{"formula": "YScNiIr", "sg": "F-43m", "xc": "r2SCAN", "number of electrons in occupied 5d states per Ir atom": 8.1, "Ir 5d-band center vs. E_F (occupied states) [eV]": -2.94}
{"formula": "U2K5O4F9", "sg": "No. 15", "xc": "r2SCAN", "convex hull distance ΔE_hull [meV atom⁻¹]": 0.0, "E_coh [eV/atom]": 5.06, "theoretical density [g/cc]": 4.43, "DFT+SOC formation energy [eV/atom]": -3.355, "experimental value": "U2K5O4F9 (phase not stated): density 4.379 g/cm³ (293 K, triclinic)"}
{"formula": "HgAgPS3", "sg": "No. 9", "xc": "r2SCAN", "VB1–VB2 splitting [eV]": 0.18}
{"formula": "CoNiY2O6", "sg": "No. 148", "xc": "r2SCAN+U", "avg. Bader vol. (Y) [Å3]": 12.2, "avg. Bader vol. (Ni) [Å3]": 7.8, "avg. Bader vol. (Co) [Å3]": 6.5, "avg. Bader vol. (O) [Å3]": 11.2}